Simulation summary

r²SCAN+rVV10 run on cubic Na2Te(110) with a cubic Au(110) overlayer, coincidence cell 4 (remark: this method failed a lab check: work of separation) finished: interface separation energy = 1.08 J m-2
r²SCAN+rVV10 run on Cr(110)/Ta-terminated tungsten carbide-type TaN(0001) interface finished: work of interfacial separation per unit area = 5.14 J m-2, work of adhesion (lesser of the work of separation and twice the metal surface energy) = 5.14 J m-2, Young–Dupré contact angle = 50.3 degrees, interfacial distance = 2.41 angstrom
r²SCAN+rVV10 run on cubic Si(111) with a cubic HgF2(111) overlayer finished: interface separation energy = 2.83 J m-2, d_min (film–substrate) = 1.63 angstrom, interface dipole = 2.05 eV
r²SCAN+rVV10 run on cubic La2O3(110) with a cubic LiAlGe(110) overlayer finished: interface separation energy = 1.51 J m-2, d_min (film–substrate) = 1.76 angstrom, interface dipole = 3.12 eV
r²SCAN+rVV10 run on tetragonal ZnSnP2(110) with a cubic NaCl(100) overlayer, coincidence cell 3 finished: interface separation energy = 0.326 J m-2, d_min (film–substrate) = 2.69 angstrom, interface dipole = -1.26 eV
r²SCAN+rVV10 run on Fm-3m SrS(100) on R-3m Ba3V2O8(0001) finished: interface separation energy = 0.403 J m-2, d_min (film–substrate) = 2.62 angstrom, interface dipole = 1.68 eV
r²SCAN+rVV10 run on tetragonal HfO2(001) with a W(100) [Im-3m] overlayer (remark: this method failed a lab check: work of separation) finished: interface separation energy = 2.80 J m-2
r²SCAN+rVV10 run on orthorhombic Ca2Sn(001) with a tetragonal MgGeP2(110) overlayer finished: interface separation energy = 1.38 J m-2, d_min (film–substrate) = 2.63 angstrom, interface dipole = 1.60 eV
r²SCAN+rVV10 run on tetragonal CuGaS2(110) with an orthorhombic YF3(010) overlayer finished: interface separation energy = 0.269 J m-2, d_min (film–substrate) = 1.89 angstrom, interface dipole = -0.374 eV
r²SCAN+rVV10 run on cubic TbNiSb(100) with a hexagonal TaSi2(10-10) overlayer (remark: this method failed a lab check: work of separation) finished: interface separation energy = 2.73 J m-2
r²SCAN+rVV10 run on orthorhombic CaSnO3(010) with a cubic ZnS(110) overlayer finished: interface separation energy = 1.12 J m-2, d_min (film–substrate) = 1.99 angstrom, interface dipole = 0.754 eV
r²SCAN+rVV10 run on monoclinic Y2GeO5(10-1) with a cubic TiN(100) overlayer (remark: this method failed a lab check: work of separation) finished: interface separation energy = 1.06 J m-2
r²SCAN+rVV10 run on cubic BeTe(110) with a tetragonal Zr3Te(110) overlayer (remark: this method failed a lab check: work of separation) finished: interface separation energy = 2.34 J m-2
r²SCAN+rVV10 run on Ir(001) on Al2O3(11−20) (corundum structure) (remark: this method failed a lab check: a work of adhesion's change between two substrates) finished: work of interfacial separation per unit area = 1.96 J m-2, work of adhesion (lesser of the work of separation and twice the metal surface energy) = 1.96 J m-2, Young–Dupré contact angle = 117 degrees
r²SCAN+rVV10 run on tetragonal BaHfN2(001) with a cubic SrTe(100) overlayer finished: interface separation energy = 0.355 J m-2, d_min (film–substrate) = 3.57 angstrom, interface dipole = 0.456 eV
r²SCAN+rVV10 run on cubic Pt(100) with an orthorhombic SrNbO3(101) overlayer, coincidence cell 2 finished: interface separation energy = 3.78 J m-2, d_min (film–substrate) = 2.59 angstrom, work function of the film minus that of the substrate = -3.81 eV